Q: What does r2SCAN give for C_Hf near the a-HfO2/a-InGaZn4O7 interface (1.2 Å into the amorphous HfO2 from interface 1, at a site bonded to 5 O) (remark: one site in one model; includes a wider rearrangement of the stack; involves a charge at which the stack's own anions bond to each other; the same calculation in HSE06 missed its lab check)?
A: The +2/0 CTL referenced to the VBM of amorphous InGaZn4O7 is 0.66 eV.

Q: What does HSE06 give for C on O's site near the interface of amorphous Al2O3 on amorphous InGaZn4O7 (1.9 Å into the amorphous InGaZn4O7 from interface 1) (remark: one site in one model; a metastable level; includes a wider rearrangement of the stack; this method missed its lab check)?
A: The 0/-1 CTL referenced to the VBM of amorphous InGaZn4O7 is 1.40 eV.